DFT results

Compound  Symmetry  Case  Theory  Calculated direct band gap [eV]
C18H16Cl2N4Pd  P-1, triclinic  under 2 GPa  DD-r2SCANH  5.453